SnO2 (tin(IV) oxide) (#152)
functional: GGA-PBEsol
remark: doubtful: it includes the strain energy of another functional's geometry
energy relative to the P6222 structure: -81.99 meV/atom